Computed values

Compound, Symmetry, Method, Result
CsRb2CeI8, "P2/m, monoclinic", r2SCAN+rVV10, net magnetization 0.01 μB/atom
Tl4YNp3Se8, "R-3m, rhombohedral", r2SCAN+rVV10, net magnetization 0.75 μB/atom
Sc4RhGa12, Im-3m, r²SCAN, imaginary part of the interband dielectric function at 0.5 eV 109; imaginary part of the interband dielectric function at 0.75 eV 67; imaginary part of the interband dielectric function at 1 eV 43; imaginary part of the interband dielectric function at 1.25 eV 51; imaginary part of the interband dielectric function at 1.5 eV 32; imaginary part of the interband dielectric function at 2 eV 20
ZrPtSi3, "P2/m, monoclinic", r²SCAN, spectral reflectance R(λ) at 450 nm 50 %; spectral reflectance R(λ) at 550 nm 52 %; spectral reflectance R(λ) at 633 nm 52 %; spectral reflectance R(λ) at 650 nm 52 %